Computed values

[r2SCAN+rVV10] AuGeNbO5 [Pca21]: formation energy from the elements = -1.9 eV atom⁻¹